At the optB88-vdW//rev-vdW-DF2 level, the elementary step CH2C(O)CHCHCHC* + * → CH2C(O)CCHCHC* + H* on Pt(111) (remark: not checked against measurements) shows a ΔrE for separately adsorbed species of 0.22 eV.
At the r2SCAN+rVV10 level, the ligand transfer F* + SnCl4 → Cl* + SnFCl3, which hands Cl to a top Al atom (originally bonded to 3 O and 3 F) on F-terminated α-Al2O3(0001) (15.3 F/nm²) (1.37 nm² cell) (remark: not checked against measurements; a surface atom is also pulled from its site; the product has a lower form) shows an E_rxn, isolated reactants to isolated products of 3.19 eV and an E_des(product) of 1.02 eV.
At the r2SCAN+rVV10 level, the reaction Ge-Se + H2O → Ge-OH + H-Se of one molecule with one Ge-Se bond in amorphous GeSe network (mean over 2 typical bonds) (remark: this method missed its lab check on reaction energies; a learned potential made the glass; many such bonds gave no path) shows a ΔrE relative to the infinitely separated molecule and glass, negative if exoergic of 0.97 eV.
At the rev-vdW-DF2 level, the reaction CHC(C)OH* → CHC(C)O* + H* on Ir(100) (remark: not checked against measurements) shows a ΔrE for separately adsorbed species of -0.08 eV.
According to rev-vdW-DF2//r2SCAN+rVV10, the etch step *ReO3 + *Cl → ReO3Cl(g) (the Re is an adatom, and takes Cl from the terrace) on Re(0001) with its terrace covered by 5.7 Cl per nm² (1.05 nm² cell) (remark: not checked against measurements; its electronic state is in doubt) has a reaction energy to the adsorbed products, before desorption of 0.89 eV and an E_des(product) of 2.56 eV.
At the optB88-vdW//rev-vdW-DF2 level, the elementary step AlH(CH3)2* → AlH(CH3)* + CH3* on the Al/Ni termination of NiAl(110) in the presence of 22.4 preadsorbed Ni atoms/nm² (0.94 nm² cell) (remark: this method puts whole depositions too far uphill; the surface itself rearranges; the program warned about an electronic state; the layer rearranges into a higher form than its reference, and a lower one may exist; an adsorbed state may be short-lived; it may split as it lands; the layer rearranges into a lower form than its reference) shows a ΔrE for separately adsorbed species of -0.10 eV.
According to RPBE//rev-vdW-DF2, the reaction SiHI2* → SiI2* + H* on Mo/Si-terminated tetragonal MoSi2(110) (remark: not checked against measurements) has a ΔrE for separately adsorbed species of 0.33 eV.
According to rev-vdW-DF2, N(CH3)2* → CH3NCH2* + H* on θ-CuAl2(101) (Al/Cu-terminated) (remark: not checked against measurements) has a ΔrE for separately adsorbed species of 0.49 eV.